{"compound": "orthorhombic TmMnGe", "space_group": "No. 62", "method": "r²SCAN", "r2SCAN full-QHA average linear CTE at 300 K [10⁻⁶/K]": 12.6, "fraction of the positive contribution to thermal expansion canceled by modes with negative Grüneisen parameters at 300 K (r2SCAN) [%]": 0.00}
{"compound": "orthorhombic Cs2AgTaS4", "space_group": "No. 70", "method": "r2SCAN+rVV10", "B_0 [GPa]": 19}
{"compound": "In3AlBi4", "space_group": "P-43m", "system": "(110) surface", "method": "r²SCAN", "E_surf [J m-2]": 0.35}
{"compound": "Y2Ir2Sn", "space_group": "C2/c", "method": "r2SCAN+rVV10", "heat of formation [eV atom⁻¹]": -0.90}
{"compound": "orthorhombic Pr2SeS2", "space_group": "No. 62", "method": "HSE06", "mean atomic volume [Å³ per atom]": 25.2}
{"compound": "InGa3As4", "space_group": "P-43m", "method": "r2SCAN+rVV10", "lattice thermal conductivity κ_a at 300 K from r2SCAN BTE calculations [W/(m·K)]": 24.37, "lattice thermal conductivity along the b axis at 300 K (BTE, r2SCAN) [W/(m·K)]": 24.37, "κ_L along c at 300 K (r2SCAN-BTE) [W/(m·K)]": 24.37, "κ-weighted median phonon MFP (r2SCAN, BTE, 300 K) [nm]": 251.4, "isotopically pure average lattice thermal conductivity at 300 K (r2SCAN, BTE) [W/(m·K)]": 24.58, "4ph scattering rate Γ_4ph normalised by the total rate for heat-carrying modes at 300 K (BTE with r2SCAN force constants) [%]": 11.0}
{"compound": "orthorhombic Cu2Se3(211) surface", "space_group": "No. 51", "method": "r²SCAN", "E_surf [J m-2]": 0.34}
{"compound": "monoclinic Ca3ZnO4(010) surface", "space_group": "No. 8", "method": "r²SCAN", "E_surf [J m-2]": 0.74}
{"compound": "tetragonal Mn2Ga3", "space_group": "No. 139", "method": "r²SCAN", "mean atomic volume [Å³ per atom]": 14.5}
{"compound": "tetragonal Ti6C2N(100) surface", "space_group": "No. 136", "method": "r²SCAN", "E_surf [J m-2]": 2.87}
{"compound": "rhombohedral SnSb2Te4", "space_group": "No. 166", "method": "r2SCAN's bands fitted to HSE06's (with spin-orbit coupling)", "HSE06 band gap of the underlying bands, including spin–orbit coupling [eV]": 0.17}
{"compound": "cubic Tb3Ni6Ga2", "space_group": "No. 229", "method": "r²SCAN", "r2SCAN electron-phonon resistivity at 300 K in the lowest-resistivity direction [μΩ-cm]": 130.46}
{"compound": "tetragonal CaMn4Al8", "space_group": "No. 139", "method": "r²SCAN", "ρ [g/cm3]": 3.81, "decomposition energy (negative if stable) [meV atom⁻¹]": 16, "atomisation energy per atom [eV atom⁻¹]": 3.66, "density of states at the Fermi level [per eV per atom]": 0.44}
{"compound": "Pb2TeS", "space_group": "R-3m", "system": "(10-14) surface", "method": "r²SCAN", "E_surf [J m-2]": 0.22}
{"compound": "monoclinic Ti2CuSi2(31-1) surface", "space_group": "No. 12", "method": "r²SCAN", "vacuum work function [eV]": 4.40}
{"compound": "xenotime YPO4", "method": "a calculation of effective masses (r2SCAN on HSE06's structure, without spin-orbit coupling)", "electron DOS mass [mₑ]": 4.50, "valence-band DOS effective mass [mₑ]": 4.39, "average hole effective mass [mₑ]": 3.10, "smallest splitting between the lowest and next conduction bands near the conduction band minimum [eV]": 0.02, "electron effective mass in the lightest direction [mₑ]": 1.72, "largest principal value of the conduction-band effective mass tensor [mₑ]": 2.28}
{"compound": "orthorhombic SrTa2O6", "space_group": "No. 62", "method": "G0W0 from r2SCAN (with r2SCAN's spin-orbit coupling added)", "theoretical lowest direct energy gap at the G0W0 level including spin–orbit interaction [eV]": 5.27, "theoretical G0W0+SOC direct–fundamental gap difference [eV]": 0.00}
{"compound": "tetragonal Cd2Ge7O16", "space_group": "No. 117", "system": "gap: HSE06, wavelength: 589, thickness: 500", "method": "an independent-particle absorption spectrum (r2SCAN, shifted to HSE06's gap)", "theoretical blueshift of the optical absorption onset from the electronic band gap [eV]": 0.12, "589 nm refractive index": 1.84, "Δn at 589 nm": 0.004}
{"compound": "cubic AuCd3(100) surface", "space_group": "No. 221", "method": "r²SCAN", "E_surf [J m-2]": 0.53}
{"compound": "NaMg4Ag5", "space_group": "P4/mmm", "system": "(001) surface", "method": "r²SCAN", "E_surf [J m-2]": 0.54}
{"compound": "KBa2O", "space_group": "Cmme", "system": "(011) surface", "method": "r2SCAN+rVV10", "vacuum work function [eV]": 2.45}
{"compound": "Ba5Bi2O2", "space_group": "P4/mmm", "method": "HSEsol", "heat of formation [eV atom⁻¹]": -1.83}
{"compound": "orthorhombic Th2Au3Al4Si2(061) surface", "space_group": "No. 65", "method": "r²SCAN", "vacuum work function [eV]": 3.99}
{"compound": "rhombohedral In6Ti2O13(21-34) surface", "space_group": "No. 148", "method": "r²SCAN", "E_surf [J m-2]": 0.97}